{"compound": "amorphous InGaZnO4 of low density (5.24 g/cm³)", "system": "O atom (bonded to 2 Ga and 1 Zn; 3.70 Å from the defect) at an O vacancy holding one H (charge -1; as H on metal; the missing O was bonded to 2 In and 2 Zn; nearest metals In at 1.7 Å, Zn at 1.8 Å, In at 2.1 Å, Zn at 2.3 Å and Ga at 3.4 Å)", "method": "HSE06 on r2SCAN geometries", "remark": "such values missed their lab check; a learned potential made the glass; it may ionize in a larger cell; metals trap two of the electrons, and in HSE06 such forms are almost never as stable as charge +1", "¹⁷O quadrupolar coupling constant C_Q [MHz]": 4.50}
{"compound": "a-InZnO (In:Zn = 1:1)", "system": "O atom (bonded to 2 In and 2 Zn; 3.24 Å from the defect) at an O vacancy (charge 0; the missing O was bonded to 3 In and 1 Zn; nearest metals In at 2.0 Å, In at 2.4 Å, Zn at 2.6 Å, In at 2.8 Å and Zn at 3.4 Å)", "method": "r2SCAN", "remark": "such values missed their lab check; a learned potential made the glass", "¹⁷O quadrupolar coupling constant C_Q [MHz]": 2.23, "quadrupolar asymmetry parameter ηQ": 0.80}
{"compound": "amorphous In-Ga-Zn-O (In:Ga:Zn = 3:1:1)", "system": "O atom (bonded to 2 In, 1 Ga and 1 Zn; 3.69 Å from the defect) at interstitial H (charge -1; as a hydroxyl; nearest metals Zn at 2.3 Å, Zn at 2.4 Å, Ga at 2.5 Å, Ga at 2.6 Å and In at 2.6 Å)", "method": "LAK on r2SCAN geometries", "remark": "such values missed their lab check; a learned potential made the glass; it may ionize in a larger cell; metals trap two of the electrons, and in HSE06 such forms are almost never as stable as charge +1", "¹⁷O quadrupolar coupling constant C_Q [MHz]": 3.01}
{"compound": "amorphous In-Ga-Zn-O (In:Ga:Zn = 1:3:2)", "system": "O atom (neighbours Ga at 1.86 Å (which has 4 O), Ga at 1.92 Å (4 O), Ga at 1.95 Å (3 O); 2.98 Å from the defect) at an O vacancy (charge 0; the missing O was bonded to 2 Ga and 1 Zn; nearest metals Ga at 1.6 Å, Ga at 1.7 Å, Zn at 1.8 Å, Ga at 3.7 Å and Zn at 3.9 Å)", "method": "HSE06 on r2SCAN geometries", "remark": "such values missed their lab check; a learned potential made the glass", "¹⁷O quadrupolar coupling constant C_Q [MHz]": 6.01, "quadrupolar asymmetry parameter ηQ": 0.22}
{"compound": "amorphous In-Ga-Zn-O (In:Ga:Zn = 5:1:6)", "system": "O atom (bonded to 3 In and 1 Zn; to 3 In without the defect; 2.60 Å from the defect) at interstitial H (charge -1; as H on metal; nearest metals In at 1.9 Å, In at 2.0 Å, In at 2.2 Å, Zn at 2.9 Å and In at 3.5 Å)", "method": "r2SCAN", "remark": "such values missed their lab check; a learned potential made the glass; usually not the lowest form at this charge; includes a lasting rearrangement of the glass", "¹⁷O quadrupolar coupling constant C_Q [MHz]": 1.70, "quadrupolar asymmetry parameter ηQ": 0.44}
{"compound": "amorphous In-Zn oxide (In:Zn = 1:3)", "system": "O atom (bonded to 2 In and 2 Zn; 3.33 Å from the defect) at an O vacancy holding one H (charge -1; as H on metal; the missing O was bonded to 4 Zn; nearest metals Zn at 1.3 Å, Zn at 1.7 Å, Zn at 1.7 Å, Zn at 2.8 Å and In at 3.3 Å)", "method": "HSE06 on r2SCAN geometries", "remark": "such values missed their lab check; a learned potential made the glass; it may ionize in a larger cell; metals trap two of the electrons, and in HSE06 such forms are almost never as stable as charge +1; includes a lasting rearrangement of the glass", "¹⁷O quadrupolar coupling constant C_Q [MHz]": 2.16}
{"compound": "amorphous In-Ga-Zn oxide (In:Ga:Zn = 4:2:3)", "system": "O atom (bonded to 1 In, 2 Ga and 1 Zn; 3.28 Å from the defect) at interstitial H (charge -1; as a hydroxyl; nearest metals Zn at 2.4 Å, Ga at 2.5 Å, Zn at 3.0 Å, In at 3.2 Å and Ga at 3.3 Å)", "method": "LAK on r2SCAN geometries", "remark": "such values missed their lab check; a learned potential made the glass; it may ionize in a larger cell; metals trap two of the electrons, and in HSE06 such forms are almost never as stable as charge +1; includes a lasting rearrangement of the glass", "¹⁷O quadrupolar coupling constant C_Q [MHz]": -2.30}
{"compound": "amorphous In-Ga-Zn-O (In:Ga:Zn = 10:1:1)", "system": "O atom (bonded to 3 In and 1 Zn; 2.83 Å from the defect) at an O vacancy holding one H (charge +1; as H on metal; the missing O was bonded to 4 In; nearest metals In at 2.1 Å, In at 2.2 Å, In at 2.3 Å, In at 2.6 Å and In at 3.5 Å)", "method": "r2SCAN", "remark": "such values missed their lab check; a learned potential made the glass", "¹⁷O quadrupolar coupling constant C_Q [MHz]": -2.71, "quadrupolar asymmetry parameter ηQ": 0.56}
{"compound": "amorphous In-Ga-Zn-O (In:Ga:Zn = 1:2:1)", "system": "O atom (bonded to 1 In, 2 Ga and 1 Zn; 3.96 Å from the defect) at an O vacancy holding one H (charge +1; as H on metal; the missing O was bonded to 1 In and 2 Ga; nearest metals Ga at 1.9 Å, In at 2.0 Å, Ga at 2.9 Å, In at 3.1 Å and Zn at 3.3 Å)", "method": "r2SCAN", "remark": "such values missed their lab check; a learned potential made the glass; includes a lasting rearrangement of the glass", "¹⁷O quadrupolar coupling constant C_Q [MHz]": 4.38, "quadrupolar asymmetry parameter ηQ": 0.52}
{"compound": "amorphous In-Ga-Zn oxide (In:Ga:Zn = 2:1:2)", "system": "O atom (bonded to 1 In, 1 Ga and 2 Zn; 3.68 Å from the defect) at an O vacancy holding one H (charge +1; as H on metal; the missing O was bonded to 2 Ga and 1 Zn; nearest metals Ga at 1.8 Å, Zn at 2.1 Å, Ga at 2.3 Å, Zn at 2.9 Å and In at 3.2 Å)", "method": "r2SCAN", "remark": "such values missed their lab check; a learned potential made the glass", "¹⁷O quadrupolar coupling constant C_Q [MHz]": 3.36, "quadrupolar asymmetry parameter ηQ": 0.52}
{"compound": "a-InGaO (In:Ga = 3:1)", "system": "O atom (bonded to 3 In at 2.05 to 2.10 Å), melt-quench model no. 2, without defects", "method": "HSE06 on r2SCAN geometries", "remark": "such values missed their lab check; a learned potential made the glass", "¹⁷O quadrupolar coupling constant C_Q [MHz]": 5.60}
{"compound": "amorphous In-Ga-Zn-O (In:Ga:Zn = 3:1:2)", "system": "O atom (bonded to 2 In and 1 Ga; 3.02 Å from the defect) at an O vacancy holding one H (charge +1; as H on metal; the missing O was bonded to 4 In; nearest metals In at 2.0 Å, In at 2.3 Å, In at 2.4 Å, In at 2.4 Å and In at 3.4 Å)", "method": "HSE06 on r2SCAN geometries", "remark": "such values missed their lab check; a learned potential made the glass; the structure isn't a minimum in HSE06; includes a lasting rearrangement of the glass", "¹⁷O quadrupolar coupling constant C_Q [MHz]": 4.70}
{"compound": "amorphous In-Ga-Zn-O (In:Ga:Zn = 2:1:1)", "system": "O atom (bonded to 3 In; 3.00 Å from the defect) at an O vacancy (charge +2; the missing O was bonded to 1 In and 2 Ga; nearest metals In at 2.0 Å, Ga at 2.6 Å, Ga at 2.7 Å, Zn at 3.1 Å and Zn at 3.3 Å)", "method": "HSE06 on r2SCAN geometries", "remark": "such values missed their lab check; a learned potential made the glass", "¹⁷O quadrupolar coupling constant C_Q [MHz]": 6.04}
{"compound": "a-GaZnO (Ga:Zn = 1:5)", "system": "O atom (bonded to 2 Ga and 2 Zn; 3.49 Å from the defect) at an O vacancy (charge 0; the missing O was bonded to 1 Ga and 2 Zn; nearest metals Ga at 1.6 Å, Zn at 1.6 Å, Zn at 1.7 Å, Zn at 3.2 Å and Ga at 3.3 Å)", "method": "HSE06 on r2SCAN geometries", "remark": "such values missed their lab check; a learned potential made the glass", "¹⁷O quadrupolar coupling constant C_Q [MHz]": -1.88}
{"compound": "amorphous In-Ga-Zn-O (In:Ga:Zn = 1:3:6)", "system": "O atom (bonded to 2 Ga and 2 Zn at 1.87 to 2.13 Å), melt-quench model no. 1, without defects", "method": "r2SCAN", "remark": "such values missed their lab check; a learned potential made the glass", "¹⁷O quadrupolar coupling constant C_Q [MHz]": 4.20, "quadrupolar asymmetry parameter ηQ": 0.32}
{"compound": "a-GaZnO (Ga:Zn = 1:1)", "system": "O atom (bonded to 1 Ga and 3 Zn; 3.20 Å from the defect) at an O vacancy holding two H (charge 0; as two H on metals; the missing O was bonded to 2 Ga and 2 Zn; nearest metals Ga at 1.9 Å, Zn at 2.3 Å, Zn at 2.7 Å, Zn at 3.0 Å and Ga at 3.0 Å)", "method": "LAK on r2SCAN geometries", "remark": "such values missed their lab check; a learned potential made the glass", "¹⁷O quadrupolar coupling constant C_Q [MHz]": 1.84}
{"compound": "Ga₂O₃ in the amorphous phase", "system": "O atom (bonded to 3 Ga; 1.67 Å from the defect) at interstitial H (charge -1; as a hydroxyl; nearest metals Ga at 2.4 Å, Ga at 2.7 Å, Ga at 2.8 Å, Ga at 2.9 Å and Ga at 3.1 Å)", "method": "r2SCAN", "remark": "such values missed their lab check; a learned potential made the glass; metals trap two of the electrons, and in HSE06 such forms are almost never as stable as charge +1", "¹⁷O quadrupolar coupling constant C_Q [MHz]": 4.58, "quadrupolar asymmetry parameter ηQ": 0.72}
{"compound": "a-InGaO (In:Ga = 1:1)", "system": "O atom (bonded to 2 In and 2 Ga; 2.48 Å from the defect) at an O vacancy (charge +2; the missing O was bonded to 1 In and 2 Ga; nearest metals Ga at 2.3 Å, Ga at 2.3 Å, Ga at 2.6 Å, Ga at 2.8 Å and In at 3.1 Å)", "method": "r2SCAN", "remark": "such values missed their lab check; a learned potential made the glass", "¹⁷O quadrupolar coupling constant C_Q [MHz]": 4.29, "quadrupolar asymmetry parameter ηQ": 0.46}
{"compound": "a-GaZnO (Ga:Zn = 1:2)", "system": "O atom (bonded to 1 Ga and 3 Zn; to 1 Ga and 2 Zn without the defect; 3.94 Å from the defect) at an O vacancy (charge +2; the missing O was bonded to 4 Zn; nearest metals Zn at 2.1 Å, Zn at 2.4 Å, Zn at 2.5 Å, Zn at 2.9 Å and Ga at 3.0 Å)", "method": "LAK on r2SCAN geometries", "remark": "such values missed their lab check; a learned potential made the glass; includes a lasting rearrangement of the glass", "¹⁷O quadrupolar coupling constant C_Q [MHz]": -2.60}
{"compound": "a-GaZnO (Ga:Zn = 2:1)", "system": "O atom (bonded to 4 Ga at 1.89 to 2.18 Å), melt-quench model no. 2, without defects", "method": "LAK on r2SCAN geometries", "remark": "such values missed their lab check; a learned potential made the glass", "¹⁷O quadrupolar coupling constant C_Q [MHz]": 3.30}
{"compound": "amorphous In-Ga-Zn-O (In:Ga:Zn = 1:1:2)", "system": "O atom (bonded to 3 In and 1 Ga; 3.45 Å from the defect) at an O vacancy holding one H (charge -1; as H on metal; the missing O was bonded to 1 Ga and 2 Zn; nearest metals Zn at 1.6 Å, Zn at 1.9 Å, Ga at 2.0 Å, Zn at 2.9 Å and Ga at 3.3 Å)", "method": "LAK on r2SCAN geometries", "remark": "such values missed their lab check; a learned potential made the glass; it may ionize in a larger cell; metals trap two of the electrons, and in HSE06 such forms are almost never as stable as charge +1", "¹⁷O quadrupolar coupling constant C_Q [MHz]": 2.77}
{"compound": "In₂O₃ in the amorphous phase", "system": "O atom (bonded to 4 In; 3.07 Å from the defect) at interstitial H (charge -1; as H on metal; nearest metals In at 1.8 Å, In at 2.0 Å, In at 2.8 Å, In at 3.2 Å and In at 3.3 Å)", "method": "LAK on r2SCAN geometries", "remark": "such values missed their lab check; a learned potential made the glass; usually not the lowest form at this charge", "¹⁷O quadrupolar coupling constant C_Q [MHz]": 2.97}
{"compound": "amorphous In-Ga-Zn oxide (In:Ga:Zn = 1:1:4)", "system": "O atom (bonded to 3 Zn at 1.91 to 1.94 Å), defect-free, quenched sample 2", "method": "LAK on r2SCAN geometries", "remark": "such values missed their lab check; a learned potential made the glass", "¹⁷O quadrupolar coupling constant C_Q [MHz]": -3.68}
{"compound": "amorphous In-Ga-Zn-O (In:Ga:Zn = 5:1:3)", "system": "O atom (bonded to 4 In; 2.89 Å from the defect) at an O vacancy holding one H (charge +1; as H on metal; the missing O was bonded to 2 In and 1 Zn; nearest metals In at 2.1 Å, In at 2.1 Å, Zn at 2.2 Å, In at 3.2 Å and Zn at 3.2 Å)", "method": "r2SCAN", "remark": "such values missed their lab check; a learned potential made the glass", "¹⁷O quadrupolar coupling constant C_Q [MHz]": -2.57, "quadrupolar asymmetry parameter ηQ": 0.86}